With SCAN, we obtain for CrRuIr2 (P4/mmm) (remark: doubtful) a net magnetic moment μ of 0.24 Bohr magnetons per atom. With MACE-MPA-0 (machine-learned potential), we obtain for TiPdS2 (P-6m2, No. 187) an atomic volume of 18.4 Å³ per atom. With DFT-PBEsol, we obtain for rhombohedral aluminum carbide a mh* (harmonic average over directions) of 0.727 m₀. With DFT-PBEsol, we obtain for ordered Cd0.2Hg0.8S (I-4, No. 82) an atomic volume of 25.4 Å³ per atom.